DFT results

compound & symmetry & functional & result \\
\hline
NbNiP2 & P63/mmc & r2SCAN & Nb 4d partial density of states at the Fermi level per eV per Nb atom 0.62; Ni 3d partial density of states at the Fermi level per eV per Ni atom 0.42; P 3p partial density of states at the Fermi level per eV per P atom 0.21 \\
Cu4MgY5 & P4/mmm, No. 123 & r2SCAN & Y 4d partial density of states at the Fermi level per eV per Y atom 0.88; Cu 3d partial density of states at the Fermi level per eV per Cu atom 0.10 \\
SrNiIrZn & R3m & r2SCAN & Sr 4d partial density of states at the Fermi level per eV per Sr atom 0.22; Ni 3d partial density of states at the Fermi level per eV per Ni atom 0.79; Ir 5d partial density of states at the Fermi level per eV per Ir atom 0.63; Zn 3d partial density of states at the Fermi level per eV per Zn atom 0.017 \\
La2PdPtSi4 & Amm2 & r2SCAN & La 5d partial density of states at the Fermi level per eV per La atom 0.46; La 4f partial density of states at the Fermi level per eV per La atom 0.086; Pd 4d partial density of states at the Fermi level per eV per Pd atom 0.19; Pt 5d partial density of states at the Fermi level per eV per Pt atom 0.18; Si 3p partial density of states at the Fermi level per eV per Si atom 0.25 \\
HfZrRh2 & Amm2 & r2SCAN & Hf 5d partial density of states at the Fermi level per eV per Hf atom 0.68; Zr 4d partial density of states at the Fermi level per eV per Zr atom 0.76; Rh 4d partial density of states at the Fermi level per eV per Rh atom 0.25 \\
RhCo3Zr4 & R-3m, No. 166 & r2SCAN & Zr 4d partial density of states at the Fermi level per eV per Zr atom 0.75; Co 3d partial density of states at the Fermi level per eV per Co atom 0.24; Rh 4d partial density of states at the Fermi level per eV per Rh atom 0.19 \\
Ni5La2Si4 & Fmmm, No. 69 & r2SCAN & La 5d partial density of states at the Fermi level per eV per La atom 0.91; La 4f partial density of states at the Fermi level per eV per La atom 0.072; Ni 3d partial density of states at the Fermi level per eV per Ni atom 0.61; Si 3p partial density of states at the Fermi level per eV per Si atom 0.46 \\
NaI2 & C2/c, No. 15 & r²SCAN+rVV10 & I 5p partial density of states at the Fermi level per eV per I atom 0.22 \\
Zn15Cu4Ni & P4/mmm, No. 123 & r2SCAN & Ni 3d partial density of states at the Fermi level per eV per Ni atom 0.38; Cu 3d partial density of states at the Fermi level per eV per Cu atom 0.045; Zn 3d partial density of states at the Fermi level per eV per Zn atom 0.005 \\
Mn4FeZnN2 & P-6m2 & r2SCAN & Mn 3d partial density of states at the Fermi level per eV per Mn atom 0.43; Fe 3d partial density of states at the Fermi level per eV per Fe atom 0.77; Zn 3d partial density of states at the Fermi level per eV per Zn atom 0.009; N 2p partial density of states at the Fermi level per eV per N atom 0.12 \\
Ba2AgAl4Si3 & P-4m2 & r2SCAN & Ba 5d partial density of states at the Fermi level per eV per Ba atom 0.37; Ag 4d partial density of states at the Fermi level per eV per Ag atom 0.052; Al 3p partial density of states at the Fermi level per eV per Al atom 0.27; Si 3p partial density of states at the Fermi level per eV per Si atom 0.14 \\
ScRh4CuAl2 & P4/mmm & r2SCAN & Sc 3d partial density of states at the Fermi level per eV per Sc atom 0.19; Rh 4d partial density of states at the Fermi level per eV per Rh atom 0.48; Cu 3d partial density of states at the Fermi level per eV per Cu atom 0.29; Al 3p partial density of states at the Fermi level per eV per Al atom 0.18 \\
Rh2Y7Se2 & Imm2, No. 44 & r2SCAN & Y 4d partial density of states at the Fermi level per eV per Y atom 0.69; Rh 4d partial density of states at the Fermi level per eV per Rh atom 0.21; Se 4p partial density of states at the Fermi level per eV per Se atom 0.031 \\
Ce2Rh3Sn5 & Cmc21 & r2SCAN & Ce 5d partial density of states at the Fermi level per eV per Ce atom 0.48; Ce 4f partial density of states at the Fermi level per eV per Ce atom 2.28; Rh 4d partial density of states at the Fermi level per eV per Rh atom 0.34; Sn 5s partial density of states at the Fermi level per eV per Sn atom 0.048; Sn 5p partial density of states at the Fermi level per eV per Sn atom 0.33 \\
Sc5Mg4Ag & P4/mmm & r2SCAN & Sc 3d partial density of states at the Fermi level per eV per Sc atom 1.23; Ag 4d partial density of states at the Fermi level per eV per Ag atom 0.064 \\
C28H18Eu2N4O16S2 & P-1, No. 2 & r²SCAN+rVV10 & N 2p partial density of states at the Fermi level per eV per N atom 0.11; H 1s partial density of states at the Fermi level per eV per H atom 0.00; Eu 5d partial density of states at the Fermi level per eV per Eu atom 0.009; Eu 4f partial density of states at the Fermi level per eV per Eu atom 2.19; C 2p partial density of states at the Fermi level per eV per C atom 0.14; O 2p partial density of states at the Fermi level per eV per O atom 0.033 \\
Nb5V2Mo4 & C2/m & r2SCAN & Nb 4d partial density of states at the Fermi level per eV per Nb atom 0.73; V 3d partial density of states at the Fermi level per eV per V atom 1.10; Mo 4d partial density of states at the Fermi level per eV per Mo atom 0.51 \\
NiTeSe2 & R-3m & r2SCAN & Ni 3d partial density of states at the Fermi level per eV per Ni atom 0.40; Te 5s partial density of states at the Fermi level per eV per Te atom 0.026; Te 5p partial density of states at the Fermi level per eV per Te atom 0.90; Se 4p partial density of states at the Fermi level per eV per Se atom 0.34 \\
Zn6CaSi2 & P4/mmm, No. 123 & r2SCAN & Ca 3d partial density of states at the Fermi level per eV per Ca atom 0.27; Zn 3d partial density of states at the Fermi level per eV per Zn atom 0.008; Si 3p partial density of states at the Fermi level per eV per Si atom 0.23 \\
ZnRhLa2 & P2/m, No. 10 & r2SCAN & La 5d partial density of states at the Fermi level per eV per La atom 0.82; La 4f partial density of states at the Fermi level per eV per La atom 0.086; Rh 4d partial density of states at the Fermi level per eV per Rh atom 0.20; Zn 3d partial density of states at the Fermi level per eV per Zn atom 0.014 \\
Sn2Au4Ag3 & P-1, No. 2 & r2SCAN & Ag 4d partial density of states at the Fermi level per eV per Ag atom 0.037; Au 5d partial density of states at the Fermi level per eV per Au atom 0.060; Sn 5s partial density of states at the Fermi level per eV per Sn atom 0.080; Sn 5p partial density of states at the Fermi level per eV per Sn atom 0.36 \\
Cr3Rh4Ir & I4/mmm & r2SCAN & Cr 3d partial density of states at the Fermi level per eV per Cr atom 0.75; Rh 4d partial density of states at the Fermi level per eV per Rh atom 0.58; Ir 5d partial density of states at the Fermi level per eV per Ir atom 0.71 \\
Ga3Zn4 & Immm, No. 71 & r2SCAN & Zn 3d partial density of states at the Fermi level per eV per Zn atom 0.011; Ga 4s partial density of states at the Fermi level per eV per Ga atom 0.12; Ga 4p partial density of states at the Fermi level per eV per Ga atom 0.32 \\
Pa3ThO8 & R-3m, No. 166 & r2SCAN & Th 6d partial density of states at the Fermi level per eV per Th atom 0.052; Th 5f partial density of states at the Fermi level per eV per Th atom 0.079; Pa 6d partial density of states at the Fermi level per eV per Pa atom 0.050; Pa 5f partial density of states at the Fermi level per eV per Pa atom 1.61; O 2p partial density of states at the Fermi level per eV per O atom 0.021 \\